DFT results

amorphous InGaZnO<sub>4</sub> with a low mass density of 5.53 g cm⁻³, O atom (neighbours Ga at 1.84 Å (which has 4 O), Zn at 2.05 Å (4 O), Zn at 2.14 Å (4 O), Zn at 2.21 Å (5 O)), defect-free, quenched sample 5, 1 eV broadening, energy scale calibrated to ZnO's measured peak by r2SCAN with a full core hole (remark: such values missed their lab check; a learned potential made the glass) -> photon energy at which the O K-edge absorption cross section first reaches 0.25 Mb 531.59 eV, intensity-weighted mean energy of the O K-edge absorption (528–548 eV) 538.32 eV, energy of the sole O K-edge XANES peak 534.2 eV
amorphous oxide of Ga and Zn in the atomic ratio 1:5, O atom (neighbours Zn at 1.84 Å (which has 4 O), Zn at 1.92 Å (4 O), Zn at 1.92 Å (4 O)), defect-free, quenched sample 4, 1 eV broadening, energy scale calibrated to ZnO's measured peak by r2SCAN with half a core hole (remark: such values missed their lab check; a learned potential made the glass) -> photon energy at which the O K-edge absorption cross section first reaches 0.25 Mb 531.62 eV, intensity-weighted mean energy of the O K-edge absorption (528–548 eV) 538.89 eV, 1st peak energy in O K-XANES (of 5 peaks) 533.8 eV, hν at the 2nd of 5 O K-edge absorption maxima 536.4 eV, energy of the 3rd of 5 absorption maxima at the oxygen K edge 537.8 eV, O K-edge XANES peak energy (peak 4 of 5) 542.8 eV